First-principles data

Within r²SCAN, tetragonal MoO₂PSr in P4/mmm, no. 123 (pressurized to 12 GPa) is found to have a ΔV/V0 of -6.814 %.
trigonal Co₄IrNi₃ in P3m1, no. 156 was studied in r²SCAN, where its bulk modulus B0 equals 227 GPa.
Within rev-vdW-DF2, monoclinic Ga₄SSeTe₂ in Pm, no. 6 is found to have a calculated smallest direct gap of 0.196 eV.
monoclinic C₄TiW₂Zr in C2/m, no. 12 ((001) plane strained biaxially by +2.4%) was studied in PET-OMAD-S (machine-learned potential), where its mean atomic volume equals 11.0 Å3/atom.
Within r²SCAN, hexagonal B₂Nb in P6₃/mmc, no. 194 is found to have a mean atomic volume of 9.9 Å3/atom.
Within HSE06+D3(BJ), monoclinic AlSbSe₄ in P2/m, no. 10 is found to have a density of electronic states g(E) within roughly 0.2 eV on either side of the Fermi level of 0.256 states/eV per atom.
orthorhombic InLaO₃ in Pnma, no. 62 was studied in HSE06@PBE, where its calculated smallest direct gap equals 4.254 eV.
Within HSE06+D3, triclinic C₂₀H₁₆Br₂ in P1̄, no. 2 ((001) plane strained biaxially by +0.75%) is found to have a calculated smallest direct gap of 4.390 eV, a strain energy per atom of -0.078 meV/atom and a half-trace of the in-plane stress tensor (compression negative) of 0.108 GPa.
Within MS-PBEl, hexagonal Al₂CoSn in P6₃/mmc, no. 194 (remark: doubtful: it includes the strain energy of another functional's geometry) is found to have a formation energy per atom of -0.09 eV per atom.
Within GGA-PBEsol, tetragonal Cl₁₀LiNaSn₄ in I422, no. 97 is found to have a mean atomic volume of 24.5 Å3/atom.
K2MnF4 in I4/mmm was studied in PBEsol+SOC, where its maximum site-projected spin moment equals 4.543 μ_B and its highest atom-resolved orbital moment mL in absolute value equals 0.000 μ_B. Experimentally, it has an ordered moment of 4.5 μB (tetragonal, for Mn, neutron diffraction).
orthorhombic Si₆V₂W in C222, no. 21 was studied in HSE, where its θD from the mean sound velocity equals 729.7 K.
Within PET-MAD-S 1.6 (machine-learned potential), β-CdO₄U (+2.4% axial strain along [001] at fixed cross-section) is found to have a strain energy per atom of 8.499 meV/atom and a uniaxial stress σ (positive in tension) of 7.644 GPa.
Within r2SCAN+D3(BJ), CuSnO2 in C2/m is found to have a mean atomic volume of 16.5 Å3/atom.
tetragonal PbTh in P4/mmm, no. 123 was studied in GGA-PBEsol, where its formation energy per atom equals -0.34 eV per atom.
NiCu6 in R-3 was studied in GGA-PBEsol, where its formation energy per atom equals 0.00 eV per atom.